Fm-3m SrF2(110) on Pbam PbZrO3(100), fit 2 was studied in r2SCAN+rVV10 with HSE06 band edges, where its ΔEv (SrF₂ relative to PbZrO₃) equals -4.04 eV and its ΔEc (SrF₂ relative to PbZrO₃) equals 1.50 eV.
Within r2SCAN+rVV10, P63/mmc InGaO3(0001) on R-3m YOF(0001) is found to have a work of separation per unit area of 0.992 J m⁻², a smallest cross-interface atomic separation of 1.85 angstrom and an interfacial dipole of -0.0448 eV.
the fcc Pt (100)/triclinic HfZrO₄ (101) [baddeleyite (-101)] interface was studied in r2SCAN+rVV10 (remark: this method failed a lab check: work of separation), where its work of separation per unit area equals 1.63 J m⁻².
Within r2SCAN+rVV10, Pmmn CrSBr(001) on P4mm BaTiO3(110) is found to have a work of separation per unit area of 0.220 J m⁻², a smallest cross-interface atomic separation of 3.02 angstrom and an interfacial dipole of -0.0970 eV.
the Al₀.₀₆₂₅Ga₀.₉₃₇₅As₀.₈₁₂₅Sb₀.₁₈₇₅/AlGaAs (Al content 75%) heterojunction, coherently strained to (001)-oriented In₀.₅₆₂₅Al₀.₄₃₇₅P was studied in HSE06 with spin–orbit coupling, where its ΔEc (Al₀.₇₅Ga₀.₂₅As relative to Al₀.₀₆₂₅Ga₀.₉₃₇₅As₀.₈₁₂₅Sb₀.₁₈₇₅) equals 0.223 eV, its ΔEv (Al₀.₀₆₂₅Ga₀.₉₃₇₅As₀.₈₁₂₅Sb₀.₁₈₇₅ relative to Al₀.₇₅Ga₀.₂₅As) equals 0.622 eV, its computed energy gap of Al₀.₀₆₂₅Ga₀.₉₃₇₅As₀.₈₁₂₅Sb₀.₁₈₇₅ equals 1.07 eV and its computed energy gap of Al₀.₇₅Ga₀.₂₅As equals 1.92 eV.
R-3 MnTiO3(10-14) on Fm-3m Cs2SnCl6(110) was studied in r2SCAN+rVV10 with HSE06 band edges, where its ΔEv (MnTiO₃ relative to Cs₂SnCl₆) equals 2.11 eV and its ΔEc (MnTiO₃ relative to Cs₂SnCl₆) equals 1.54 eV.
Within r2SCAN+rVV10, the cubic LaRh₂ (110)/cubic CeO₂ (110) interface (remark: this method failed a lab check: work of separation) is found to have a work of separation per unit area of 2.32 J m⁻².
Within r2SCAN+rVV10, the cubic ZnSe (110)/tetragonal LaCuOSe (100) interface, coincidence cell 2 is found to have a work of separation per unit area of 0.514 J m⁻², a smallest cross-interface atomic separation of 2.48 angstrom and an interfacial dipole of 0.967 eV.
Sc₂O [Fd3̄m] was studied in r2SCAN, where its magnetic moment equals 0.0 μB/atom.
Within r2SCAN+rVV10 with HSE06 band edges, P63/mmc CaIn2P2(0001) on P63/mmc WS2(0001) is found to have a ΔEv (CaIn₂P₂ relative to WS₂) of 0.499 eV and a ΔEc (CaIn₂P₂ relative to WS₂) of 0.137 eV.
Within r2SCAN+rVV10, the trigonal CaZn₂P₂ (0001)/hexagonal MoTe₂ (0001) interface is found to have a work of separation per unit area of 0.370 J m⁻², a smallest cross-interface atomic separation of 3.25 angstrom and an interfacial dipole of 0.358 eV.
Within r2SCAN+rVV10 with HSE06 band edges, rhombohedral BaGeF₆ (112̄0) on top of tetragonal MgF₂ (100) is found to have a ΔEv (BaGeF₆ relative to MgF₂) of 0.261 eV and a ΔEc (BaGeF₆ relative to MgF₂) of -0.815 eV.
Within r2SCAN+rVV10, the orthorhombic BaSiN₂ (010)/cubic Si (100) interface, coincidence cell 2 is found to have a work of separation per unit area of 0.517 J m⁻², a smallest cross-interface atomic separation of 3.35 angstrom and an interfacial dipole of -2.95 eV.
Within r2SCAN+rVV10, the bcc W (110)/cubic CaSe (100) interface, coincidence cell 2 is found to have a smallest cross-interface atomic separation of 2.76 angstrom and an interfacial dipole of 2.29 eV.
Pnma Cr3C2(001) on Pnma La2TiO5(100) was studied in r2SCAN+rVV10 with HSE06 band edges (remark: this method failed a lab check: a barrier's change between two metals on one substrate), where its electron injection barrier equals 1.23 eV and its hole injection barrier equals 3.87 eV.
Within r2SCAN, Mo3Ni on amorphous Al2O3 (remark: a learned potential made the glass) is found to have a metal work function after separation from the dielectric of 4.14 eV and an unrelaxed interfacial separation energy per unit area of 2.04 J m⁻².